r2SCAN+rVV10 predicts that BaAg2S2 in No. 164 has a mass per unit volume of 5.86 g cm⁻³, an energy relative to the most stable decomposition products of 10 meV per atom and a cohesive energy per atom of 4.00 eV per atom.
r²SCAN predicts that Pt3CdIn5 in No. 156 has a mass per unit volume of 10.74 g cm⁻³, an energy relative to the most stable decomposition products of 5 meV per atom, a cohesive energy per atom of 3.91 eV per atom and a DOS at the Fermi level of 0.38 per eV per atom.
r²SCAN gives K2PtH2F2 in No. 139 a mass per unit volume of 5.29 g cm⁻³, an energy relative to the most stable decomposition products of 243 meV per atom, a cohesive energy per atom of 3.42 eV per atom and a DOS at the Fermi level of 0.11 per eV per atom.
Experimentally, AgI (phase not stated) has a density of 5.71 g/cm³ (298 K) and a cohesive energy of 109 kcal/mol. r2SCAN+rVV10 gives AgI in P63/mmc a mass per unit volume of 6.89 g cm⁻³, an energy relative to the most stable decomposition products of 23 meV per atom and a cohesive energy per atom of 2.56 eV per atom.
r²SCAN gives SrGa6 in No. 65 a mass per unit volume of 5.83 g cm⁻³, an energy relative to the most stable decomposition products of 103 meV per atom, a cohesive energy per atom of 2.93 eV per atom and a DOS at the Fermi level of 0.35 per eV per atom.
r²SCAN gives LiPd4InSi in P4/mmm a mass per unit volume of 8.85 g cm⁻³, a cohesive energy per atom of 4.21 eV per atom and a DOS at the Fermi level of 0.219 per eV per atom.
r²SCAN gives CaMgZnN2 in No. 156 a mass per unit volume of 4.16 g cm⁻³, an energy relative to the most stable decomposition products of -8 meV per atom and a cohesive energy per atom of 3.76 eV per atom.
r²SCAN predicts that Ra5Ba in No. 65 has a mass per unit volume of 4.91 g cm⁻³, an energy relative to the most stable decomposition products of 1 meV per atom, a cohesive energy per atom of 1.56 eV per atom and a DOS at the Fermi level of 0.99 per eV per atom.
r²SCAN gives BaCo2GeAs in No. 107 a mass per unit volume of 6.71 g cm⁻³, a cohesive energy per atom of 4.13 eV per atom and a DOS at the Fermi level of 0.501 per eV per atom.
r²SCAN predicts that Sc2WO6 in No. 162 has a mass per unit volume of 6.05 g cm⁻³ and a cohesive energy per atom of 6.77 eV per atom.
r²SCAN gives LuMgIn2 in No. 139 a mass per unit volume of 7.61 g cm⁻³, an energy relative to the most stable decomposition products of 106 meV per atom, a cohesive energy per atom of 3.04 eV per atom and a DOS at the Fermi level of 0.44 per eV per atom.
r2SCAN+U gives BeNiF6 in No. 148 a mass per unit volume of 4.10 g cm⁻³ and an energy relative to the most stable decomposition products of 103 meV per atom.
r2SCAN+rVV10 predicts that SrMg5P4 in No. 164 has a mass per unit volume of 2.62 g cm⁻³, an energy relative to the most stable decomposition products of 20 meV per atom and a cohesive energy per atom of 3.48 eV per atom.
r2SCAN+rVV10 predicts that Sr5In4N2 in No. 71 has a mass per unit volume of 5.29 g cm⁻³, an energy relative to the most stable decomposition products of 21 meV per atom, a cohesive energy per atom of 3.38 eV per atom and a DOS at the Fermi level of 0.23 per eV per atom.
r2SCAN+rVV10 predicts that RbLiS in P4/nmm has a mass per unit volume of 2.99 g cm⁻³, an energy relative to the most stable decomposition products of -43 meV per atom and a cohesive energy per atom of 3.25 eV per atom.
r²SCAN predicts that Cs2NaS in No. 129 has a mass per unit volume of 2.87 g cm⁻³, an energy relative to the most stable decomposition products of 66 meV per atom, a cohesive energy per atom of 2.25 eV per atom and a DOS at the Fermi level of 0.31 per eV per atom.
Measurements on ZrTiO4 (orthorhombic, Pbcn) find a density of 5.15 g/cm³ (theoretical density from unit cell). r²SCAN predicts that ZrTiO4 in P21212 has a mass per unit volume of 4.94 g cm⁻³, an energy relative to the most stable decomposition products of 56 meV per atom and a cohesive energy per atom of 7.10 eV per atom.
r²SCAN gives CaMgAu in No. 62 a mass per unit volume of 6.15 g cm⁻³, an energy relative to the most stable decomposition products of -46 meV per atom, a cohesive energy per atom of 3.09 eV per atom and a DOS at the Fermi level of 0.47 per eV per atom.
r²SCAN gives TiSiS in No. 129 a mass per unit volume of 4.02 g cm⁻³, an energy relative to the most stable decomposition products of 40 meV per atom, a cohesive energy per atom of 5.17 eV per atom and a DOS at the Fermi level of 0.22 per eV per atom.
PBEsol gives CaPd2Sn2 in No. 115 a mass per unit volume of 6.41 g cm⁻³ and a DOS at the Fermi level of 0.75 per eV per atom.
Experiment gives ZrC (Fm-3m) a density of 6.6 g/cm³ (cubic face-centered) and a cohesive energy of 7.86 eV per atom (NaCl-type). r2SCAN+rVV10 gives cubic zirconium monocarbide a mass per unit volume of 6.59 g cm⁻³, an energy relative to the most stable decomposition products of -70 meV per atom, a cohesive energy per atom of 7.88 eV per atom and a DOS at the Fermi level of 0.13 per eV per atom.
r²SCAN predicts that TeOF2 in No. 63 has a mass per unit volume of 5.45 g cm⁻³, an energy relative to the most stable decomposition products of 23 meV per atom and a cohesive energy per atom of 3.51 eV per atom.
r2SCAN+U predicts that lithium hexafluoroferrate(III) in No. 225 has a mass per unit volume of 2.82 g cm⁻³ and an energy relative to the most stable decomposition products of 205 meV per atom.
r²SCAN predicts that Sb4O5 in Imm2 has a mass per unit volume of 5.00 g cm⁻³, an energy relative to the most stable decomposition products of 35 meV per atom and a cohesive energy per atom of 3.98 eV per atom.